DFT results

When a (001)-oriented surface of CoPt2 [No. 141] (5.7 Å slab) is calculated with PBEsol+SOC, the work function is 5.3 eV. We ran DFT-LDA on a (100)-oriented surface of Ca2RhF8 [No. 12] (9.0 Å slab) and found that its work function is 5.8 eV. We ran DFT (r2SCAN) on a (100)-oriented surface of Pd8AgTe2 [No. 12] (13.8 Å slab) and found that its work function is 4.7 eV. We ran r2SCAN+SOC on a (100)-oriented surface of SrCuPtGe2 [No. 119] (12.9 Å slab) and found that its work function is 3.8 eV. When a (100)-oriented surface of TiAl2 [No. 59] (6.2 Å slab) is calculated with DFT (r2SCAN), the work function is 3.7 eV. When a (110)-oriented surface of LaYAgCu [No. 216] (5.1 Å slab) is calculated with DFT (r2SCAN), the work function is 2.9 eV. When a slab cut parallel to the (10-11) plane of Fe3AlGe (~8 Å thick, indexed on the ordered crystal's axes, outermost Al replaced by In) is calculated with DFT (r2SCAN) (remark: doubtful), the work function is 4.7 eV. We ran DFT (r2SCAN) on a (100)-oriented surface of SrScAs [No. 129] (14.9 Å slab) and found that its work function is 3.2 eV. We ran r2SCAN+D3(BJ)-ATM on the (11-20) surface of VGe2 [P6222] (4.0 Å film) and found that its work function is 4.6 eV. When a (0001)-oriented surface of Cu3In2 [No. 164] (10.8 Å slab) is calculated with DFT-LDA, the work function is 4.3 eV. We ran optB88-vdW on the (100) surface of CaRhGa3 [I4mm] (8.4 Å film) and found that its work function is 3.6 eV. When a (11-20)-oriented surface of BaRhCu2 [No. 166] (4.3 Å slab) is calculated with rev-vdW-DF2, the work function is 3.8 eV. We ran r2SCAN+SOC on a (101)-oriented surface of Ir4Cu [No. 87] (6.4 Å slab) and found that its work function is 4.9 eV. When a (110) film of CaSc4Pd5 (about 9 Å thick (on the ordered crystal's own axes)) is calculated with DFT (PBEsol), the work function is 3.5 eV. When a slab cut parallel to the (001) plane of ZrTa8Nb2 (~7 Å thick, indexed on the ordered crystal's axes, outermost Ta replaced by V) is calculated with DFT (PBEsol), the work function is 3.9 eV. When a (10-10)-oriented surface of Hf2GaN [No. 194] (13.8 Å slab) is calculated with DFT (r2SCAN), the work function is 4.0 eV.